{"compound": "FeCoSi", "space_group": "Pnma, No. 62", "method": "r²SCAN", "bulk modulus [GPa]": 199}